{"formula": "Al(C2H5)F2(ads) → Al(C2H5)F(ads) + F(ads) on Al-terminated γ-TiAl(110)", "xc": "rev-vdW-DF2", "remark": "this method missed its lab check", "forward barrier Ea,fwd, referenced to the adsorbed reactant [eV]": 0.60, "transition-state energy relative to the gas-phase reactant [eV]": -1.37}
{"formula": "amorphous InGaO_x (In/Ga = 2/1)", "case": "O atom (bonded to 1 In and 2 Ga at 1.89 to 2.15 Å), defect-free, quenched sample 2", "xc": "r²SCAN with semicore states", "remark": "such values missed their lab check; a learned potential made the glass", "C_Q(¹⁷O) [MHz]": 4.34}
{"formula": "monoclinic HfO2", "case": "N_O-H_i pair, charge -1, spin 1/2, on the O site with 3 Hf at a mean 2.08 Å, about C1 symmetry, nucleus: Hf with 7 O at 2.08 to 2.25 Å, 3.26 Å from the atom with the most spin", "xc": "PBEsol on HSE06 geometries", "remark": "this charge is never the stable one", "integrated spin magnetization in the atom's Voronoi volume [electrons]": 0.138}
{"formula": "Cl atom loss from gas-phase MoFCl2⁻ to give MoFCl⁻", "xc": "ωB97M-V//ωB97X-D3(BJ)", "remark": "not checked against measurements", "D(0 K) [eV]": 4.35}